Calculated properties

We ran r2SCAN meta-GGA on CSi7 (space group I-42m) and found that its volume per atom is 17.1 Å^3/atom.
We ran PET-OMat-S (machine-learned potential) on monoclinic YAlN2 (space group No. 6) and found that its volume per atom is 12.2 Å^3/atom.
When monoclinic LiBO2 (at 6 GPa) is calculated with DFT (PBEsol) (remark: doubtful), the electron band mass is 1.78 m_e.
We ran PET-OMat-S (machine-learned potential) on cubic MnRhNiSn (space group No. 216) ((111)-plane biaxial strain: +2%) and found that its energy difference ΔE with respect to the unstrained lattice is 10.15 meV/atom and its average in-plane normal stress (+ tensile, − compressive) is 5.374 GPa.
We ran DFT (PBE) on A-type Gd2O3 ([11-20] axis strained uniaxially by -1%) and found that its largest single-site spin moment (m_max) is 6.880 μB.
When hexagonal Sr3Hg3As2P (space group No. 174) is calculated with DFT (PBE), the volume per atom is 26.9 Å^3/atom.
When trigonal MgZn5O6 (space group No. 157) ((10-10)-plane biaxial strain: -1%) is calculated with rigid-ion Morse (force field), the energy difference ΔE with respect to the unstrained lattice is 1.020 meV/atom and the average in-plane normal stress (+ tensile, − compressive) is -1.349 GPa.
We ran HSE06@PBE on trigonal Mg4H2O5 (space group No. 164) ([1-100] axis strained uniaxially by +0.5%) and found that its calculated E_g^dir is 6.123 eV.